Task: estimate the HSE06 ΔSCF on r2SCAN+rVV10 geometries result for a B atom (in B2H5; bonded to 4 H and B) of the adsorbed product of the step Si-H* + B2H6 → Si-B2H5* + H2 on hydrogen-passivated Si(100)-2×1 surface with a single H on every dimer atom (at a coverage of 0.85/nm²) (remark: its lab check passed, but had no case like this; the product may have lower forms; less sure, as electrons probably drifted into a level that the hole pulls down).
Answer: core-level B 1s binding energy (from the vacuum level of the adsorbate-free surface, calibrated to one measured line) 194.69 eV

Q: What does PBEsol ΔSCF on r2SCAN+rVV10 geometries give for a B atom (bonded to 3 Cl) of intact adsorbed BCl3 on bare RuAl (110) substrate (at a coverage of 1.00/nm²) (remark: its lab check passed, but had no case like this; at best metastable, as a reacted form is lower)?
A: The core-level B 1s binding energy (from the Fermi level, calibrated to one measured line) is 191.72 eV.

Task: estimate the HSE06 ΔSCF on r2SCAN+rVV10 geometries result for a B atom (in B2H6; bonded to 4 H) of reacted B2H6 (rearranged) on a-Si3N4 with 4.3 NH2 sites and 4.3 NH sites per nm² of surface (at a coverage of 0.86/nm²) (remark: its lab check passed, but had no case like this; one small patch, and a learned potential made the glass; the surface is metastable, as it has a lower form; other products may be lower).
Answer: core-level B 1s binding energy (from the vacuum level of the adsorbate-free surface, calibrated to one measured line) 192.17 eV